Calculated properties

rhombohedral LaGaO3(11-20) surface [#167], t_film = 8.4 Å by PBE → mean nearest-neighbor separation 2.039 Å, extent of the slab's atomic coordinates along the surface normal 7.559 Å, minimum distance between any two atoms 1.903 Å
TiNiSi2, (001) film, approximately 10 Å thick, indexed in the ordered unit cell, with Hf on the outermost Ti sites by PBEsol → mean nearest-neighbor separation 2.352 Å, thickness excluding van der Waals radii 8.080 Å, distance from a substituted site to the nearest host atom in the film 2.574 Å
Al2CS [R3m], (11-20) surface, 10.4 Å film by PBE → mean nearest-neighbor separation 2.016 Å, extent of the slab's atomic coordinates along the surface normal 9.144 Å, minimum distance between any two atoms 1.844 Å
anhydrite (CaSO4), (100) face, t_film = 3.5 Å by r2SCAN → mean nearest-neighbor separation 1.623 Å, extent of the slab's atomic coordinates along the surface normal 2.370 Å, minimum distance between any two atoms 1.465 Å
Ta3Nb(010) surface [#65], t_film = 7.1 Å by PBE → mean nearest-neighbor separation 2.807 Å, extent of the slab's atomic coordinates along the surface normal 4.558 Å, minimum distance between any two atoms 2.797 Å
TiMoCo2Si2(100) surface [#31], t_film = 5.4 Å by PBE → mean nearest-neighbor separation 2.325 Å, extent of the slab's atomic coordinates along the surface normal 3.943 Å, minimum distance between any two atoms 2.219 Å
BaTa2O6(100) surface [#55], t_film = 6.1 Å by PBEsol → mean nearest-neighbor separation 1.988 Å, extent of the slab's atomic coordinates along the surface normal 5.326 Å, minimum distance between any two atoms 1.830 Å
bcc Fe(001) surface, t_film = 21.2 Å by PBE → mean nearest-neighbor separation 2.447 Å, extent of the slab's atomic coordinates along the surface normal 19.85 Å, minimum distance between any two atoms 2.435 Å
AgAlSSe(010) surface [#9], t_film = 12.2 Å by PBEsol → mean nearest-neighbor separation 2.349 Å, extent of the slab's atomic coordinates along the surface normal 11.35 Å, minimum distance between any two atoms 2.245 Å
alpha-Bi2Pd(001) surface [#12], t_film = 11.2 Å by PBE → mean nearest-neighbor separation 2.839 Å, extent of the slab's atomic coordinates along the surface normal 8.889 Å, minimum distance between any two atoms 2.807 Å
ScVGe4 [F222], (110) surface, 6.6 Å film by PBE → mean nearest-neighbor separation 2.564 Å, extent of the slab's atomic coordinates along the surface normal 6.161 Å, minimum distance between any two atoms 2.495 Å
bct Sn [I4/mmm], (110) surface, 15.1 Å film by PBE → mean nearest-neighbor separation 3.219 Å, extent of the slab's atomic coordinates along the surface normal 12.18 Å, minimum distance between any two atoms 3.187 Å
wurtzite CdTe(10-10) surface, t_film = 8.1 Å by PBE → mean nearest-neighbor separation 2.798 Å, extent of the slab's atomic coordinates along the surface normal 5.977 Å, minimum distance between any two atoms 2.752 Å
Zn3S2Se(010) surface [#44], t_film = 11.6 Å by r2SCAN → mean nearest-neighbor separation 2.312 Å, extent of the slab's atomic coordinates along the surface normal 9.976 Å, minimum distance between any two atoms 2.260 Å
Sb4Se3Te3(010) surface [#12], t_film = 8.3 Å by PBEsol → mean nearest-neighbor separation 2.678 Å, extent of the slab's atomic coordinates along the surface normal 8.232 Å, minimum distance between any two atoms 2.562 Å
CoB, (100) film, ~8 Å thick, outermost Co replaced by Mn by PBE → mean nearest-neighbor separation 1.932 Å, thickness excluding van der Waals radii 7.014 Å, distance from a substituted site to the nearest host atom in the film 2.088 Å